Calculated properties

formula; space group; method; ⟨dNN⟩ (Na site, 4-fold coordination) [Å]
Na2CrOCl5; Cm; HSE06; 2.756